Calculated properties

Calculations on Cu₂PbSTeSe [P2₁] with AM05 yield a near-Fermi-level density of states (DOS, window half-width ≈ 0.4 eV) of 0.684 states/eV per atom.
Calculations on CrRu2Pb [R-3m] with DFT-PBEsol yield an atomic volume of 15 Å^3/atom.